Computed values

bare Al(111) surface, surface Al atom (bonded to 7 Al, and to F of the adsorbate; 0.3 Å above the adsorbate-free surface's top heavy atom) beside intact adsorbed WF6, θ = 0.91 nm⁻² / r2SCAN+rVV10 (remark: partly dissociated, with a bond stretched by over 18%; at best metastable, as a reacted form is lower) / shortest Al–Al bond: 2.79 Å / largest bond length d(Al–Al): 2.98 Å / substrate–adsorbate bond distance d(Al–F): 1.81 Å